Mn₂TeCl₂ (space group No. 119)
functional: HSE
theoretical smallest valence-to-conduction band separation at the same k-point: 3.51 eV

TlCuFe2Se2S2 (space group I-4m2)
functional: r²SCAN
magnetic moment: 0.00 μ_B/atom

Ni₄Si₃B (space group No. 6)
functional: r²SCAN
B0: 195 GPa

Tl₆Si₂O₇ (space group No. 147)
functional: r²SCAN
volume: 21.7 Å³ per atom